Calculated properties

AM05 predicts that the Ti-Mn-Ga compound TiMnGa2 (space group Cmmm) has a calculated Eg of 0.00 eV.

PBEsol0 predicts that HfSiO4 (hafnium(IV) silicate) (space group P2) has a calculated Eg of 7.13 eV. In the lab, HfSiO4 (amorphous) shows a band gap of 6.0 eV.

GW (G0W0@PBE) predicts that ScGaO3 (space group R3c) (-3% uniaxial strain along [0001]) has a calculated Eg of 5.66 eV.

HSE06 predicts that CsScCl4 (space group P42/nmc) has a calculated Eg of 6.22 eV.